{"compound": "monoclinic Pt2 S4 Se2 Zr1", "space_group": "Cm, monoclinic", "method": "r2SCAN+rVV10", "mean distance from Pt to its 6 nearest neighbours [Å]": 2.453}